Calculated properties

We ran r²SCAN ΔSCF on r²SCAN+rVV10 geometries on a surface Ni atom (bonded to 6 Al and 4 Ni, and to C of the adsorbate; level with the adsorbate-free surface's top heavy atom; Ni-Al 2.50 to 2.55 Å, Ni-Ni 2.81 to 2.91 Å, Ni-adsorbate C 1.75 Å) beside reacted W(CO)6 (split into C5O5W (on Al and Ni) and CO (on Ni)) on pristine NiAl(110) (θ = 1.08 nm⁻²) (remark: its lab check passed, but had no case like this; other products may be lower) and found that its BE(Ni 2p3/2) relative to the Fermi edge with single-line experimental calibration is 853.73 eV, its Ni 2p3/2 binding energy shift relative to the substrate peak is 0.86 eV, its initial-state term of ΔEB(Ni 2p3/2) relative to the substrate line is 0.94 eV and its final-state contribution to the Ni 2p3/2 core-level shift relative to the substrate peak is -0.08 eV.

When a C atom (bonded to 2 H, and to 3 Rh of the surface) of intact adsorbed CH2 on adsorbate-free Rh(111) (θ = 1.01 nm⁻²) is calculated with r²SCAN on r²SCAN+rVV10 geometries (remark: at best metastable, as a reacted form is lower), the ground-state Bader charge of C is -0.39 e, the Bader atomic charge q(C) in the core-hole final state, hole charge counted is -1.00 e and the number of electrons gained by the adsorbate on core-hole formation from Bader analysis, which overestimates the charge transfer is 1.05.

When randomly distributed Al vacancies in tetragonal Al2Cu (space group I4/mcm) (defect-to-lattice-site ratio 11.9:100, corresponding to 18% of the aluminum positions) is calculated with r²SCAN on PBEsol geometries (remark: the lattice partly rebuilt itself on relaxing; a cell changed shape, which a film might not allow), the estimated relative weight of Cu states in the Fermi-level PDOS is 61 % and the estimated relative weight of Al states in the Fermi-level PDOS is 39 %.

When the reaction RhCl(PF3)2* + Al* → Rh(PF3)2* + AlCl* on Al/Rh-terminated RhAl(110) is calculated with RPBE//rev-vdW-DF2 (remark: this method puts whole depositions too far uphill), the ΔE_rxn (species adsorbed separately) is -2.01 eV.

When a freestanding (101)-oriented ZrO2 thin film 8 cation layers thick, cut from the ferroelectric orthorhombic Pca2_1 phase (polarization along c, 1 NH2⁻ adsorbed on the positive surface and 1 H⁺ on the negative surface per 37 Å² cell) is calculated with r²SCAN+rVV10 (remark: the same calculation in HSE06 missed its lab check; sensitive to the arrangement of H; the k-mesh can miss a band edge), the IP (bulk VBM, P⁺ surface) is 6.35 eV and the IP (bulk VBM, P⁻ surface) is 6.17 eV.

When the gas-phase dissociative electron attachment e⁻ + guan → CH3CHNC(N(CH3)2)NCH(CH3)2 + CH3⁻ (parent molecule: the neutral radical of the N,N'-diisopropyl-2-dimethylamidoguanidinato ligand) is calculated with r²SCAN-D4//ωB97X-D3(BJ) (remark: not checked against measurements), the thermodynamic energy threshold E_thr at 0 K is 1.01 eV.

When Ru-on-Ru(0001) thermal ALD with the Ru(acac)2(CO)2 half-cycle followed by the SiH4 half-cycle (doses: 10 Pa for 2 s then 100 Pa for 10 s, with 5 s purges, acac: acetylacetonate) is calculated with a mean-field microkinetic model on r²SCAN+rVV10//rev-vdW-DF2 (worse than guessing on published processes) (remark: this model missed its lab check; the model has no sink for the precursor's carbon, so any that stays limits growth; no growth of Ru, with solid SiC favoured; that may be false, as this functional puts deposition too far uphill), the net growth per cycle of ruthenium at a deposition temperature of 200 °C is 0.00 atoms/nm², the net growth per cycle of ruthenium at a deposition temperature of 300 °C is 0.00 atoms/nm² and the net growth per cycle of ruthenium at a deposition temperature of 400 °C is 0.00 atoms/nm².

We ran ωB97M-V//PBE0-D3(BJ) on the gas-phase reaction MoCl5(OiPr) → MoCl5 + OiPr (remark: not checked against measurements; unsure, as CCSD(T) disagrees) and found that its BDE at 298 K is 170.5 kJ/mol, its reaction Gibbs free energy at 298 K and 1 bar is 115 kJ/mol, its reaction Gibbs free energy at 500 K and 1 bar is 76 kJ/mol and its reaction Gibbs free energy at 700 K and 1 bar is 36 kJ/mol.